First-principles data

With hybrid DFT (HSE06), we obtain for BaGa$_{6}$Ru (P4/mmm) a DOS near E$_{F}$ (about ±0.2 eV) of 0.324 states/eV per atom.

Calculations on CuNi$_{3}$ (I4/mmm) with DFT (r2SCAN) yield a DOS near E$_{F}$ (about ±0.2 eV) of 0.935 states/eV per atom, a spin polarization ratio near the Fermi energy of -65.67 % and a maximum site-projected spin moment of 0.614 μ_B.

With hybrid DFT (HSE06), we obtain for As$_{2}$Mo (C2/m) (biaxially strained by -1% in the (010) plane) a DOS near E$_{F}$ (about ±0.2 eV) of 0.208 states/eV per atom.

Calculations on AlCaGe (P$\bar{6}$m2) (lattice parameters set to BaAlGe values) with DFT (r2SCAN) yield a DOS near E$_{F}$ (about ±0.2 eV) of 0.431 states/eV per atom and a mean magnitude of the group velocity on the Fermi surface of 6.354 10⁵ m/s.

With DFT (r2SCAN), we obtain for C$_{4}$Cr$_{3}$Nb (Fmm2) a DOS near E$_{F}$ (about ±0.2 eV) of 0.411 states/eV per atom.

With optPBE-vdW, we obtain for KSc2I6 (P-31m) a DOS near E$_{F}$ (about ±0.2 eV) of 1.302 states/eV per atom.

With DFT (r2SCAN), we obtain for AgAu$_{2}$In$_{2}$Pt (R3m) a DOS near E$_{F}$ (about ±0.2 eV) of 0.366 states/eV per atom.

Calculations on Pd7Pb (Fm-3m) with DFT (LDA) yield a DOS near E$_{F}$ (about ±0.2 eV) of 1.226 states/eV per atom, a G$_{Hill}$ of 47.80 GPa, a modulus of elasticity (Hill average) of 132.9 GPa, a C11 of 234.5 GPa, a C12 of 184.6 GPa and a C44 of 73.76 GPa.

Calculations on Mo$_{5}$Ti$_{3}$ (P4/mmm) (biaxially strained by -1.2% in the (110) plane) with r2SCAN+SOC yield a DOS near E$_{F}$ (about ±0.2 eV) of 1.037 states/eV per atom, a strain energy E$_{s}$ of 3.279 meV atom⁻¹ and a mean in-plane stress σ$_{∥}$ (positive = tensile) of -2.840 GPa.

Calculations on Mo$_{4}$NiRu (P3m1) (under 2.5 GPa pressure) with DFT (r2SCAN) yield a DOS near E$_{F}$ (about ±0.2 eV) of 0.884 states/eV per atom.

Calculations on CrMn$_{2}$Pt (Fm$\bar{3}$m) with DFT-PBEsol (remark: doubtful) yield a DOS near E$_{F}$ (about ±0.2 eV) of 1.023 states/eV per atom, a mean magnitude of the group velocity on the Fermi surface of 2.248 10⁵ m/s, a spin polarization ratio near the Fermi energy of 27.66 %, a G$_{Hill}$ of 51.27 GPa, a modulus of elasticity (Hill average) of 137.1 GPa and a C11 of 161.9 GPa.

With vdW-DF3-opt1, we obtain for W (Fm-3m) a DOS near E$_{F}$ (about ±0.2 eV) of 1.258 states/eV per atom and a mean magnitude of the group velocity on the Fermi surface of 4.982 10⁵ m/s.

With DFT (r2SCAN), we obtain for Al$_{2}$Ca$_{2}$Zn$_{5}$ (P4/mmm) (remark: doubtful) a DOS near E$_{F}$ (about ±0.2 eV) of 0.392 states/eV per atom.

With LDA (VWN), we obtain for CuPtZr$_{4}$ (I422) a DOS near E$_{F}$ (about ±0.2 eV) of 1.127 states/eV per atom.

With r2SCAN+SOC, we obtain for KHfCl3 (P63/mmc) (remark: doubtful) a DOS near E$_{F}$ (about ±0.2 eV) of 0.350 states/eV per atom.

Calculations on Mn$_{2}$V$_{2}$W (R$\bar{3}$m) with r2SCAN+SOC yield a DOS near E$_{F}$ (about ±0.2 eV) of 0.833 states/eV per atom.